## La2NiCu [Amm2], on the lattice of La2PdCu
r²SCAN results
lowest optical phonon at the zone centre (negative if imaginary): 57.37 cm⁻¹

## Sc2PtPd [P4/mmm]
HSE06 results
lowest optical phonon at the zone centre (negative if imaginary): 83.48 cm⁻¹

## RbLaSnBr6 [P312], +2% biaxial strain in the (11-20) plane
r²SCAN results
lowest optical phonon at the zone centre (negative if imaginary): 14.48 cm⁻¹
mean electronic relative permittivity: 3.139
long-wavelength refractive index (mean over directions): 1.772

## Ba2N2F [C2/c]
PBEsol results
lowest optical phonon at the zone centre (negative if imaginary): 66.61 cm⁻¹

## NiAlSn [F-43m]
r²SCAN results
lowest optical phonon at the zone centre (negative if imaginary): 206.5 cm⁻¹
electron-phonon coupling constant λ: 0.290
electrons' mean free path at 300 K: 18.05 nm

## LuLiSSe [R-3m]
PBEsol results
lowest optical phonon at the zone centre (negative if imaginary): 60.78 cm⁻¹
mean electronic relative permittivity: 6.589
long-wavelength refractive index (mean over directions): 2.567
birefringence (extraordinary less ordinary index): -0.095

## GaAl3BAs5 [R3m], -2.25% biaxial strain in the (0001) plane
PET-OMat-S (machine-learned potential) results
lowest optical phonon at the zone centre (negative if imaginary): 47.88 cm⁻¹

## CdZn3Hg2S5Se [Cm], +3.6% biaxial strain in the (001) plane, other dimensions held
r²SCAN results
lowest optical phonon at the zone centre (negative if imaginary): 18.20 cm⁻¹